First-principles data

N2O on Rh(111) precovered with C5HF6O2 (hfac) at 1.3 per nm², 1.57 nm² cell, hfac: hexafluoroacetylacetonate by rev-vdW-DF2 => shortest adsorbate-to-substrate N–Rh bond distance 1.98 Å, shortest adsorbate-to-substrate O–Rh bond distance 2.06 Å, r(N–N) within the adsorbate 1.20 Å, intra-adsorbate N–O bond length 1.33 Å